Simulation summary

amorphous In-Ga oxide (In:Ga = 1:5), O atom (neighbours Ga at 1.89 Å (which has 4 O), Ga at 1.93 Å (5 O), In at 2.25 Å (6 O), Ga at 2.26 Å (5 O)), defect-free, quenched sample 6 | HSE06 ΔSCF on r2SCAN geometries (remark: not checked against measurements; a learned potential made the glass) | O 1s core-level shift (CLS) from the mean O binding energy in the pristine film: 0.42 eV
bare Ir(111), O atom (in Cl2MoO; bonded to Mo, and to Ir of the surface) of the adsorbed product of the step MoO2Cl2 → MoOCl2* + O*, coverage 0.98 per nm² | r2SCAN ΔSCF on r2SCAN+rVV10 geometries (remark: not checked against measurements; the product may have lower forms) | O 1s binding energy shift relative to O bonded to Mo in gas-phase MoO2Cl2 (work function of the adsorbate-free surface added): -2.52 eV | O 1s BE shift, initial-state part (adsorbate-free surface WF added, reference: O bonded to Mo in gas-phase MoO2Cl2): 0.64 eV | O 1s BE shift due to final-state effects, referenced to O bound to Mo in MoO2Cl2 vapor (WF of the adsorbate-free surface added to the BE): -3.16 eV
cubic yttrium oxide, Ge_Y–V_O, charge +1, on the Y site with 6 O at 2.25 to 2.33 Å, atom: O with 1 Ge at 1.92 Å and 3 Y at 2.34 to 2.41 Å, 1.9 Å from the defect | r2SCAN ΔSCF (remark: such values missed their lab check) | O 1s core-level binding energy shift from the defect-free crystal: 0.57 eV | O 1s BE shift due to initial-state effects, relative to the perfect lattice: 0.75 eV | ΔEB(O 1s) due to final-state effects (vs. the pristine host): -0.18 eV
Al2O3 film on the Al0.25Ga0.75N(0001) substrate, O atom (bonded to 3 Al at 1.74 to 1.85 Å; 2.9 Å from the defect's centre; 1.3 Å into the amorphous Al2O3 from the interface at the N face (000-1) of Al0.25Ga0.75N) at an N dangling bond (backed by two Ga and one Al) with S in place of the N (charge 0; 0.6 Å into the Al0.25Ga0.75N from the interface at the N face (000-1) of Al0.25Ga0.75N) in a stack | r2SCAN ΔSCF on HSE06 geometries (remark: atoms' shifts narrowly missed their lab check; one small model of the interface; the glass has partly ordered) | change in the same atom's O 1s binding energy on introducing the defect: -0.20 eV
amorphous SiO2/amorphous InGaZnO4 heterostructure, O atom (bonded to 1 Ga at 1.94 Å and 3 Zn at 1.98 to 2.09 Å; 2.9 Å from the defect's centre; 2.2 Å into the amorphous InGaZnO4 from the interface) at interstitial O (charge -2; 1.8 Å into the amorphous InGaZnO4 from the interface) in a stack | r2SCAN ΔSCF on HSE06 geometries (remark: atoms' shifts narrowly missed their lab check; one small model of the interface; includes a wider rearrangement of the stack) | O 1s XPS peak shift toward higher binding energy from the average position inside the amorphous InGaZnO4 before the defect is introduced: -0.03 eV
(0001)-oriented α-Al2O3 with its surface hydroxylated to 15.3 bridging OH per nm², O atom (in C4H10AlO4; bonded to C and Al; accepting an H bond from O) of the adsorbed product of the step O-AlMe(OiPr)* + O3 → O-Al(OiPr)(OOOMe)* (earlier: AlMe2(OiPr) monomer binds at O-H and loses Me as CH4), θ = 0.73 nm⁻² | HSE06 ΔSCF on r2SCAN+rVV10 geometries (remark: not checked against measurements; the product may have lower forms) | chemical shift ΔEb of the O 1s photoelectron line, taking O attached to C and Al in gas-phase AlMe₂(OiPr) as zero: -2.10 eV
amorphous In-Ga-Zn oxide (In:Ga:Zn = 1:3:2), O atom (neighbours Ga at 1.80 Å (which has 4 O), Zn at 1.94 Å (4 O), Zn at 1.98 Å (4 O)), defect-free, quenched sample 8 | LAK ΔSCF on r2SCAN geometries (remark: not checked against measurements; a learned potential made the glass) | O 1s core-level shift (CLS) from the mean O binding energy in the pristine film: -0.27 eV
amorphous 2:1:1 indium-gallium-zinc oxide, O atom (neighbours Ga at 1.84 Å (which has 4 O), Ga at 1.90 Å (4 O), In at 2.14 Å (5 O); 2.1 Å from the defect) at an O vacancy (charge +2; the missing O was bonded to 1 In, 2 Ga and 1 Zn; nearest metals In at 1.9 Å, Ga at 2.2 Å, Zn at 2.2 Å, Ga at 2.3 Å and Zn at 2.9 Å) | r2SCAN ΔSCF (remark: not checked against measurements; a learned potential made the glass; without the cell's charged background, about 0.2 eV higher per unit of positive charge) | O 1s core-level shift (CLS) from the mean O binding energy in the pristine film: 0.65 eV
hydroxylated anatase TiO2(001), with 4.7 terminal OH per nm², O atom (in CH3O3S; bonded to S, and to Ti of the surface; one of 2 alike) of the adsorbed product of the step OH* + MeSO3H → O3SMe* + H2O, coverage 0.78 per nm² | PBEsol ΔSCF on r2SCAN+rVV10 geometries (remark: not checked against measurements; the real surface's full reconstruction is left out; the product may have lower forms) | ΔBE(O 1s) relative to gas-phase MeSO3H (O bonded to S): -0.73 eV
amorphous Al2O3/amorphous SiO2 heterostructure, O atom (bonded to 3 Al at 1.80 to 2.09 Å; 3.9 Å from the defect's centre; 2.7 Å into the amorphous Al2O3 from the interface) at interstitial H (charge +1; 0.1 Å into the amorphous Al2O3 from the interface) in a stack | HSE06 ΔSCF (remark: atoms' shifts narrowly missed their lab check; one small model of the interface; includes a wider rearrangement of the stack) | O 1s XPS peak shift toward higher binding energy from the average position inside the amorphous Al2O3 before the defect is introduced: 0.59 eV
amorphous 3:1:1 indium-gallium-zinc oxide, O atom (neighbours Ga at 1.82 Å (which has 4 O), In at 2.11 Å (6 O), In at 2.19 Å (5 O)), non-defective cell, melt-quench realization 7 | HSE06 ΔSCF on r2SCAN geometries (remark: not checked against measurements; a learned potential made the glass) | O 1s core-level shift (CLS) from the mean O binding energy in the pristine film: 0.63 eV
Al2O3 on arsenic-terminated (001) In0.5Ga0.5As, added O atom (bonded to 1 Ga at 1.82 Å and 1 In at 2.03 Å with an angle of 132°; 1.6 Å into the In0.5Ga0.5As from the interface) at an As dangling bond (backed by one As, one Ga and one In) with O in place of the As (charge -2; 1.6 Å into the In0.5Ga0.5As from the interface) in a stack | HSE06 ΔSCF (remark: atoms' shifts narrowly missed their lab check; one small model of the interface; the alloy is an ordered stand-in; includes a wider rearrangement of the stack; includes this model's interface dipole) | O 1s XPS peak shift toward higher binding energy from the average position inside the amorphous Al2O3 before the defect is introduced: -4.05 eV
amorphous InGaZnO4 of low density (4.75 g/cm³), O atom (neighbours Zn at 1.96 Å (which has 4 O), In at 2.28 Å (5 O), In at 2.30 Å (6 O), In at 2.31 Å (3 O); 3.04 Å from the defect) at an O vacancy with one H 3.0 Å away (charge -1; as H on metal; the missing O was bonded to 2 In and 1 Zn; the metals nearest to the vacant site are In at 1.4 Å, In at 2.4 Å, Zn at 2.6 Å, Ga at 3.1 Å and In at 3.7 Å) | LAK ΔSCF on r2SCAN geometries (remark: not checked against measurements; a learned potential made the glass; metals trap two of the electrons, and in HSE06 such forms are almost never as stable as charge +1; without the cell's charged background, about 0.2 eV higher per unit of positive charge) | O 1s core-level shift (CLS) from the mean O binding energy in the pristine film: -0.86 eV
bare InP(110), O atom (in OH; bonded to H, and to In of the surface) of the adsorbed product of the step H2O → OH* + H* (H2O dissociates at a bond to H), coverage 0.68 per nm² | PBEsol ΔSCF on r2SCAN+rVV10 geometries (remark: not checked against measurements; the product may have lower forms) | O 1s chemical shift referenced to the oxygen atom bonded to 2 H in the free H2O molecule: -5.22 eV
hydroxyl-terminated hexagonal La2O3(0001) with a surface OH density of 10.0 nm⁻², surface O atom (bonded to 5 La; 3.3 Å below the adsorbate-free surface's top heavy atom; one of 2 alike) beside reacted H2S (split into SH (on La) and H (on O)), θ = 0.83 nm⁻² | HSE06 ΔSCF on r2SCAN+rVV10 geometries (remark: its lab check passed, but had no case like this; one of several forms of this termination; the surface is metastable, as it has a lower form; the substrate's O line converged slowly; other products may be lower; a little less sure, as it converged slowly) | ΔEB(O 1s) relative to the substrate line: -0.22 eV
Hf0.5Zr0.5O2/SiO2 on Si(001), O atom (bonded to 1 Si at 1.61 Å and 1 Zr at 1.98 Å with an angle of 145°; 4.9 Å from the defect's centre; 0.4 Å into the amorphous SiO2 from the SiO2/Hf0.5Zr0.5O2 interface nearest the channel's lower face) at interstitial H (charge -1; 2.2 Å into the amorphous SiO2 from the SiO2/Hf0.5Zr0.5O2 interface nearest the channel's lower face) in a stack | PBEsol ΔSCF on HSE06 geometries (remark: atoms' shifts narrowly missed their lab check; one small model of the interface) | O 1s BE shift vs. the mean BE inside defect-free a-SiO2 on the channel's top surface: -1.55 eV | initial-state component of the O 1s BE shift with respect to the mean line in the undefected amorphous SiO2 on the channel's upper face: -0.87 eV | final-state ΔEB of O 1s relative to the mean line in amorphous SiO2 on the channel's upper surface without the defect: -0.68 eV
amorphous ZrO2/amorphous Al2O3 heterostructure, O atom (bonded to 3 Zr at 2.02 to 2.15 Å; 2.8 Å from the defect's centre; 4.3 Å into the amorphous ZrO2 from the interface) at an O vacancy (charge +2; 5.6 Å into the amorphous ZrO2 from the interface) in a stack | HSE06 ΔSCF (remark: atoms' shifts narrowly missed their lab check; one small model of the interface; includes a wider rearrangement of the stack) | O 1s XPS peak shift toward higher binding energy from the average position inside the amorphous ZrO2 before the defect is introduced: 0.15 eV
monoclinic zirconia (P2_1/c), Ge_Zr–Hf_Zr, charge 0, atom: O with 1 Ge at 1.86 Å, 1 Zr at 2.08 Å and 1 Hf at 2.17 Å, 1.9 Å from the defect | r2SCAN ΔSCF (remark: such values missed their lab check) | O 1s binding energy shift with respect to the corresponding site in the pristine bulk: 0.31 eV | O 1s XPS chemical shift vs. the mean of all oxygen sites in the defect-free crystal: 0.09 eV | O 1s initial-state CLS vs. the equivalent site in defect-free bulk: 0.23 eV | ΔEB(O 1s) due to final-state effects (vs. the same site in the pristine host): 0.08 eV
amorphous In-Ga-Zn oxide (In:Ga:Zn = 3:2:1), O atom (neighbours Ga at 1.86 Å (which has 4 O), Zn at 1.92 Å (4 O), In at 2.15 Å (5 O); 2.91 Å from the defect) at an O vacancy (charge 0; the missing O was bonded to 3 In; nearest metals In at 1.7 Å, In at 2.0 Å, In at 2.3 Å, Ga at 3.0 Å and Ga at 3.5 Å) | r2SCAN ΔSCF (remark: not checked against measurements; a learned potential made the glass) | O 1s core-level shift (CLS) from the mean O binding energy in the pristine film: 0.04 eV
α-cristobalite SiO2(101) with 4.9 single silanols per nm², O atom (in C2H6ClO3Si; bonded to 2 O) of the adsorbed product of the step O-SiMe2Cl* + O3 → O-SiMeCl(OOOMe)* (earlier: SiMe2Cl2 binds at O-H and loses Cl as HCl), coverage 0.61 per nm² | HSE06 ΔSCF on r2SCAN+rVV10 geometries (remark: not checked against measurements; the product may have lower forms; less sure, as electrons probably drifted into a level that the hole pulls down) | core-level O 1s binding-energy shift relative to O bonded to 2 O in gaseous O3: -6.44 eV
Al2O3/Si(001), O atom (bonded to 3 Al at 1.76 to 1.99 Å; 2.4 Å from the defect's centre; 5.1 Å into the amorphous Al2O3 from the interface) at an O vacancy (charge 0; 6.7 Å into the amorphous Al2O3 from the interface) in a stack | PBEsol ΔSCF on HSE06 geometries (remark: atoms' shifts narrowly missed their lab check; one small model of the interface; includes a wider rearrangement of the stack) | O 1s XPS peak shift toward higher binding energy from the average position inside the amorphous Al2O3 before the defect is introduced: -0.49 eV | initial-state contribution to the O 1s core-level shift relative to the mean line position inside defect-free amorphous Al2O3: -0.35 eV | ΔBE(O 1s), final-state component, w.r.t. avg. BE inside defect-free a-Al2O3: -0.14 eV
SiO2 film on a relaxed Si0.75Ge0.25(001) substrate, O atom (bonded to 2 Si at 1.62 to 1.68 Å with an angle of 116°; 3.0 Å from the defect's centre; 0.4 Å into the amorphous SiO2 from the interface) at a Ge dangling bond (backed by two Si and one Ge) (charge 0; spin moment 1 μB; 1.4 Å into the Si0.75Ge0.25 from the interface) in a stack | PBEsol ΔSCF on HSE06 geometries (remark: atoms' shifts narrowly missed their lab check; one small model of the interface; the alloy is an ordered stand-in; the mean of any spin-split line) | change in the same atom's O 1s binding energy on introducing the defect: -0.03 eV
a-GaZnO (Ga:Zn = 2:1), O atom (of a hydroxyl; neighbours Ga at 1.92 Å (which has 4 O), Ga at 1.94 Å (5 O); H at 0.990 Å; 0.99 Å from the defect) at interstitial H (charge +1; as a hydroxyl; nearest metals Ga at 2.4 Å, Ga at 2.4 Å, Ga at 2.6 Å, Ga at 2.9 Å and Ga at 2.9 Å) | LAK ΔSCF on r2SCAN geometries (remark: a learned potential made the glass; includes a lasting rearrangement of the glass; without the cell's charged background, about 0.2 eV higher per unit of positive charge) | O 1s core-level shift (CLS) from the mean O binding energy in the pristine film: 1.55 eV
amorphous 1:2:1 indium-gallium-zinc oxide, O atom (of those within 4 Å) whose 1s level changes most at an O vacancy (charge 0) | LAK ΔSCF on r2SCAN geometries (remark: not checked against measurements; a learned potential made the glass; some sites include a lasting rearrangement of the glass) | mean O 1s binding-energy shift of the 4 sites coordinated by 1 In and 2 Ga, referenced to the mean for O in the defect-free film: 0.16 eV | O 1s BE shift vs. the defect-free film's O mean (average of the 9 sites with 1 In, 1 Ga, and 1 Zn nearest neighbors): -0.32 eV | O 1s BE shift vs. the defect-free film's O mean (average of the 3 sites with 1 In, 1 Ga, and 2 Zn nearest neighbors): -0.18 eV
distorted form of the adsorbate-free c-TaN(100) surface, O atom (bonded to H and C, and to Ta of the surface) of intact adsorbed EtCOOH, θ = 0.65 nm⁻² | RPBE ΔSCF on r2SCAN+rVV10 geometries (remark: not checked against measurements; the thin slab distorts; the surface is metastable, as it has a lower form; the slab is probably too thin, so it may be 0.4 eV off; at best metastable, as a reacted form is lower) | core-level O 1s binding-energy shift (relative to O bonded to H and C in gaseous EtCOOH, after adding the adsorbate-free surface's work function): -3.09 eV
monoclinic HfO2(010) sandwiched between Pt(111) electrodes, O atom (bonded to 4 Hf at 2.08 to 2.30 Å; 3.8 Å from the defect's centre; 4.1 Å into the monoclinic HfO2(010) from the electrode's outer plane) at interstitial N (1.2 Å outside the electrode's outer plane) in a stack | LAK ΔSCF on r2SCAN geometries (remark: atoms' shifts narrowly missed their lab check; one small model of the interface; the shift's zero is unsure by a few tenths of an eV) | O 1s CLS vs. the average BE 3–5.5 Å from the metal in defect-free m-HfO2(010): 0.17 eV
amorphous 1:4:1 indium-gallium-zinc oxide, O atom (neighbours Ga at 1.84 Å (which has 4 O), Ga at 1.89 Å (4 O), Ga at 2.15 Å (3 O); 3.27 Å from the defect) at an O vacancy holding one H (charge -1; as H on metal; the missing O was bonded to 1 In and 2 Ga; nearest metals In at 1.7 Å, Ga at 1.9 Å, Ga at 1.9 Å, Ga at 3.2 Å and Ga at 3.6 Å) | LAK ΔSCF on r2SCAN geometries (remark: not checked against measurements; a learned potential made the glass; metals trap two of the electrons, and in HSE06 such forms are almost never as stable as charge +1; without the cell's charged background, about 0.2 eV higher per unit of positive charge) | O 1s core-level shift (CLS) from the mean O binding energy in the pristine film: 0.01 eV
amorphous Al2O3/amorphous InGaZnO4 heterostructure, O atom (bonded to 4 Al at 1.85 to 1.98 Å; 4.0 Å from the defect's centre; 1.1 Å into the amorphous Al2O3 from the interface) at an O vacancy (charge +2; 5.1 Å into the amorphous Al2O3 from the interface) in a stack | PBEsol ΔSCF on HSE06 geometries (remark: atoms' shifts narrowly missed their lab check; one small model of the interface; includes a wider rearrangement of the stack; not converged with the cell's size) | O 1s XPS peak shift toward higher binding energy from the average position inside the amorphous Al2O3 before the defect is introduced: 1.69 eV | initial-state contribution to the O 1s core-level shift relative to the mean line position inside defect-free amorphous Al2O3: 1.73 eV
amorphous Al2O3/amorphous InGa3Zn2O8 heterostructure, O atom (bonded to 1 Al at 1.74 Å, 1 Zn at 1.97 Å and 1 In at 2.18 Å; 3.1 Å from the defect's centre; 2.0 Å into the amorphous InGa3Zn2O8 from the interface) at an O vacancy with added S (charge 0; 0.6 Å into the amorphous Al2O3 from the interface) in a stack | PBEsol ΔSCF on HSE06 geometries (remark: atoms' shifts narrowly missed their lab check; one small model of the interface; includes a wider rearrangement of the stack) | O 1s XPS peak shift toward higher binding energy from the average position inside the amorphous InGa3Zn2O8 before the defect is introduced: -0.37 eV | initial-state contribution to the O 1s core-level shift relative to the mean line position inside defect-free amorphous InGa3Zn2O8: -0.51 eV | ΔBE(O 1s), final-state component, w.r.t. avg. BE inside defect-free a-InGa3Zn2O8: 0.14 eV
Si0.5Ge0.5(001)/SiO2 heterostructure with the Si0.5Ge0.5 epitaxially strained to Si, O atom (bonded to 2 Si at 1.62 to 1.64 Å with an angle of 138°; 2.5 Å from the defect's centre; 0.8 Å into the Si0.5Ge0.5 from the interface) at interstitial H (charge -1; 1.0 Å into the amorphous SiO2 from the interface) in a stack | PBEsol ΔSCF on HSE06 geometries (remark: atoms' shifts narrowly missed their lab check; one small model of the interface; the alloy is an ordered stand-in; includes a wider rearrangement of the stack; atoms move off their sites) | change in the same atom's O 1s binding energy on introducing the defect: -0.27 eV | initial-state O 1s binding energy shift relative to the same atom in the defect-free structure: -0.29 eV | final-state component of the O 1s CLS vs. the same atom in the defect-free cell: 0.02 eV
clean Ge(100)-p(2×2) with buckled dimers, O atom (bonded to C, and to Ge of the surface; accepting an H bond from O) of intact adsorbed hexafluoroacetylacetone (enol), θ = 0.78 nm⁻² | PBEsol ΔSCF on r2SCAN+rVV10 geometries (remark: not checked against measurements) | ΔEB(O 1s) vs. O bonded to C in gas-phase Hhfac: -2.39 eV
amorphous 2:3:1 indium-gallium-zinc oxide, O atom (neighbours Zn at 1.96 Å (which has 4 O), In at 2.06 Å (5 O), In at 2.10 Å (5 O); 2.63 Å from the defect) at an O vacancy (charge 0; the missing O was bonded to 2 Ga and 1 Zn; nearest metals Ga at 1.5 Å, Zn at 1.8 Å, In at 2.5 Å, Ga at 3.0 Å and Zn at 3.2 Å) | r2SCAN ΔSCF (remark: not checked against measurements; a learned potential made the glass) | O 1s core-level shift (CLS) from the mean O binding energy in the pristine film: -1.01 eV